Formula & Space group & Theory & Formation enthalpy [eV per atom] & expt. \\
\hline
tetragonal LiMg$_{2}$Zr intermetallic & P4/mmm & PBE & 0.01 & - \\
hexagonal indium aluminum oxide InAlO$_{3}$ & P6$_{3}$/mmc & HSE06 & -2.36 & - \\
trigonal AlTeBr$_{3}$Cl$_{4}$ & P3 & r2SCAN+D4 & -1.05 & - \\
GaAlSb2 & R3m & r2SCAN+rVV10 & -0.22 & - \\
tetragonal Lu$_{2}$ZrO$_{4}$I$_{2}$ & I4/mmm & rev-vdW-DF2 & -2.99 & - \\
Na2ZnTiSe4 & I-4 & r2SCAN+rVV10 & -1.13 & - \\
orthorhombic PtSi$_{2}$As$_{2}$ & Pmmn & r²SCAN & -0.25 & - \\
trigonal PbGe$_{2}$Br$_{3}$Cl$_{3}$ & P3 & optB86b-vdW & -0.88 & - \\
tetragonal K$_{2}$CdSiTe$_{4}$ & I$\bar{4}$2m & r2SCAN+rVV10 & -0.74 & - \\
monoclinic CuBe$_{2}$BS$_{4}$ & Pc & r²SCAN & -0.81 & - \\
monoclinic CsSeO$_{2}$F & Cm & r²SCAN & -1.68 & - \\
rhombohedral rubidium lead bismuth oxide Rb$_{3}$Pb$_{3}$BiO$_{6}$ & R3 & r²SCAN & -1.32 & - \\
tetragonal Ba$_{2}$SbI & I4$_{1}$/amd & r2SCAN+rVV10 & -1.66 & - \\
orthorhombic LiMg$_{2}$In$_{3}$ intermetallic & Pmma & r²SCAN & -0.18 & - \\
tetragonal calcium platinum arsenide CaPt$_{3}$As & I4mm & r²SCAN & -0.78 & - \\
BiCl & C2/m & r2SCAN+D4 & -0.78 & BiCl (phase not stated): formation enthalpy = -31.2 kcal/mol (single crystal, 298 K) \\